Calculated properties

crystal	symmetry	theory	remark	ΔE_mix vs. F-43m AlP and F-43m InP [meV atom⁻¹]
Al3InP4	P-43m	r²SCAN	doubtful: it includes the strain energy of another functional's geometry	10.90